formula & case & method & E$_{vac}$ − E$_{F}$ [eV] \\
\hline
PdAu & slab cut parallel to the (001) plane, around 12 Å thick, {111} surface in the parent cubic setting, substitutional Pt on the outermost Pd sites & revPBE & 5.37 \\